Simulation summary

SrPuO4 [R-3m] by PBEsol => lattice constant a 3.890 Å, lattice constant c 18.19 Å, density 8.268 g/cm³, mean distance to the nearest neighbour 2.154 Å, shortest distance between two atoms 1.946 Å; vs experiment: density 7.72 g/cm³ (rhombohedral)
FrCdP (1 0 0) surface [P4/nmm], 9.0 Å slab by N12-SX => theoretical smallest direct gap 0.868 eV
Ag2SnSiTe4 [Fmm2], neutral vacancy on the tin sublattice (V(Sn)), periodic cell with 32 atoms by r2SCAN => theoretical widest gap near the Fermi level 0.721 eV, theoretical gap between filled and empty levels 0.000 eV
CoPt3 [I4/mmm] by MACE-MPA-0 (machine-learned potential) => elastic constant C44 113.2 GPa, Poisson's ratio (Hill average) 0.340, longitudinal speed of sound in a polycrystal 4.528 km/s, transverse speed of sound in a polycrystal 2.227 km/s, elastic Debye temperature 303.9 K